PET-OMAD-S (machine-learned potential) gives orthorhombic AlIn3As3Sb (Pmm2) a heat of formation of -0.19 eV/atom.
vdW-DF-cx gives orthorhombic Zn4Mg3S3Se4 (Imm2) a volume of 23.4 Å^3/atom.
rigid-ion Morse (force field) predicts that tetragonal Zr2ZnCaO6 (P4/mmm) has a shear modulus (VRH average) of 95.39 GPa, an isotropic Young's modulus in the Voigt–Reuss–Hill (VRH) scheme of 243.9 GPa, an elastic constant C11 of 428.9 GPa, an elastic constant C12 of 60.71 GPa, an elastic constant C13 of 60.47 GPa and an elastic constant C33 of 428.7 GPa.
DFT (PBEsol) predicts that orthorhombic AuIrLa2Si2 (Imm2) (+1.5% uniaxial strain along [100]) has a maximum distance from Au to its first-shell neighbors of 2.495 angstrom and an average transverse strain of -0.457 %.
DFT (PBE) gives orthorhombic Ag2ClBr (Imma) a maximum distance from Ag to its first-shell neighbors of 2.903 angstrom.
HSE06@PBE gives rhombohedral AlGaAsSb (R3m) (-1% biaxial strain in the (0001) plane) a calculated bandgap energy of 0.89 eV.
r2SCAN meta-GGA predicts that monoclinic GaIn3P2As2 (Cm) (-0.5% uniaxial strain along [010]) has a maximum distance from In to its first-shell neighbors of 2.644 angstrom and an average transverse strain of 0.129 %.
DFT (PBE) predicts that a sheet of Bi3Sb3Se2STe6 (+3% uniaxial strain in its plane, at right angles to a shortest lattice vector) has a mean nearest-neighbour distance of 2.954 angstrom, a height difference Δz between the highest and lowest atoms of 7.307 angstrom, a minimum first-shell distance around S of 2.610 angstrom, a maximum distance from S to its first-shell neighbors of 2.796 angstrom and a resulting in-plane strain in the transverse direction of -0.906 %.